Calculated properties

Within PBEsol, Mg$_{4}$Au$_{6}$InHg (P2/m) is found to have a near-Fermi-level density of states (DOS, window half-width ≈ 0.4 eV) of 0.253 states/eV per atom and a maximum phonon frequency at Γ (simulation cell) of 253.3 cm⁻¹.
Within r²SCAN, ScAl5As5Se (P1) is found to have a cell volume per atom of 18.8 A^3/atom.
A sodium atom occupying a strontium lattice site (Na$_{\mathrm{Sr}}$) in Sr$_{2}$Ir$_{3}$Rh (R$\bar{3}$m) (1 in 8) was studied in AM05+U+SOC, where its near-Fermi-level density of states (DOS, window half-width ≈ 0.4 eV) equals 0.937 states/eV per atom.
Within HSE06, the (101) surface plane of WNi$_{3}$Zn$_{2}$ (P4/mmm) (7.7 Å film) is found to have a near-Fermi-level density of states (DOS, window half-width ≈ 0.2 eV) of 0.399 states/eV per atom.
Within PBEsol, a neutral calcium-site vacancy (V$_{\mathrm{Ca}}$) (next to 12 Al, 1 Ca and 3 La) in Ca$_{3}$LaAl$_{8}$ (R3m) (48-atom cell) is found to have a near-Fermi-level density of states (DOS, window half-width ≈ 0.4 eV) of 0.533 states/eV per atom.
A neutral bismuth-site vacancy (V$_{\mathrm{Bi}}$) (site 2 of 2) in TiBi$_{2}$FeO$_{6}$ (R3) (30-atom cell) was studied in r2SCAN+rVV10, where its M$_{tot}$ per cell equals 15 μB and its largest atomic spin magnetic moment equals 4.046 μB.
Within SCAN+rVV10, the (100) surface of GaMoO4F (P4/nmm) (13.6 Å film) is found to have an electron affinity χ of 4.98 eV.
RuPdSb (F$\bar{4}$3m) was studied in PBEsol, where its bulk modulus B equals 167 GPa.
Within HSE06, Sc$_{4}$InGaN$_{2}$ (P$\bar{6}$m2) is found to have a near-Fermi-level density of states (DOS, window half-width ≈ 0.2 eV) of 0.414 states/eV per atom.
Within r²SCAN, a Sb_Te center in CuAgBa2Te2F2 (P-4m2, #115) (1 out of 8) is found to have a unit-cell parameter a of 4.494 Å, a lattice constant c of 9.556 Å, a mean dopant-site bond length (CN = 4) of 2.675 Å and a relative variation of the volume per atom of 0.101 %.
The (11-20) surface of Co2N (P-31m) (9.3 Å film) was studied in N12 (remark: doubtful: it includes the strain energy of another functional's geometry), where its specific surface energy equals 2.05 J/m2.
The (101) surface of FeCo3Ga2 (P4/mmm) (8.1 Å film) was studied in PBEsol, where its net spin moment equals 0.83 μB per atom.